{"formula": "decomposition step of surface-bound cyclic CCCH2CHCHCCHCH to cyclic CCCHCHCCHCHCH plus adsorbed H on Rh(111)", "xc": "harmonic transition-state theory on RPBE//rev-vdW-DF2", "log10 of the forward rate constant in s⁻¹ at 200 °C": 6.2, "log10 of the forward rate constant in s⁻¹ at 300 °C": 7.5, "log10 of the forward rate constant in s⁻¹ at 400 °C": 8.3, "log10 of the reverse rate constant in s⁻¹ at 300 °C, per site at unit coverages": 3.9}
{"formula": "reaction CH2C(C)CH2* → CH2C(C)CH* + H* on Al-terminated RuAl(100) precovered with 1.9 tmm per nm²", "case": "1.07 nm² cell, tmm: trimethylenemethane", "xc": "harmonic transition-state theory on optB88-vdW//rev-vdW-DF2", "remark": "the same calculation in rev-vdW-DF2 missed its lab check on clean surfaces' barriers", "log10 of the forward rate constant in s⁻¹ at 200 °C": -5.1, "log10 of the forward rate constant in s⁻¹ at 300 °C": -1.9, "log10 of the forward rate constant in s⁻¹ at 400 °C": 0.3, "log10 of the reverse rate constant in s⁻¹ at 300 °C, per site at unit coverages": 8.6}